Compound  Symmetry  Functional  Electron band mass [m_0]
zinc dicyanamide  #62  r2SCAN+rVV10  1.70
C2H14F4N2O2V  #2  r2SCAN+U+rVV10  41.00